Calculated properties

Compound  Symmetry  Case  Method  Surface energy [J/m²]
SrRu₂Ge₂ (strontium ruthenium germanide)  Fddd  (010)-oriented surface, film thickness 7.8 Å  GGA-PBEsol  1.71